{"formula": "potassium hexaiodotellurate (K₂TeI₆)", "sg": "P2₁/c, monoclinic", "xc": "r2SCAN+rVV10", "heat of formation [eV atom⁻¹]": -0.9}
{"formula": "Co₃AuN", "sg": "Pm-3m, cubic", "xc": "PBE", "heat of formation [eV atom⁻¹]": 0.0}
{"formula": "YbAs₂", "sg": "Cmcm, orthorhombic", "xc": "r2SCAN", "heat of formation [eV atom⁻¹]": -0.9}
{"formula": "Ba₂CoRuO₆", "sg": "P6₃mc, hexagonal", "xc": "r2SCAN+U", "heat of formation [eV atom⁻¹]": -2.1}
{"formula": "SrSnS3", "sg": "Pnma", "xc": "PBE", "heat of formation [eV atom⁻¹]": -1.1}
{"formula": "rubidium beryllium phosphate (RbBePO₄)", "sg": "F-43m, cubic", "xc": "r2SCAN", "heat of formation [eV atom⁻¹]": -2.7}
{"formula": "thallium tin triiodide (TlSnI₃)", "sg": "R3c, rhombohedral", "xc": "r2SCAN", "heat of formation [eV atom⁻¹]": -0.6}
{"formula": "CsSrRu4As4", "sg": "P4/mmm", "xc": "r2SCAN+rVV10", "heat of formation [eV atom⁻¹]": -0.6}